Computed values

With ωB97X-D3(BJ), we obtain for the reactant complex of the gas-phase ligand exchange NiCl2 + SiH2I2 → NiClI + SiH2ClI (triplet) a Ni-Cl internuclear distance for the bond broken in going from reactants to products of 2.14 angstrom, a Mayer bond order of the reaction's scissile Ni–Cl bond of 0.93, a Si-I internuclear distance for the bond broken in going from reactants to products of 2.46 angstrom, a Mayer bond order of the reaction's scissile Si–I bond of 0.99, a Ni–I separation for the bond created by the reaction of 2.62 angstrom and a Mayer bond order of the new Ni–I bond made by the reaction of 0.55.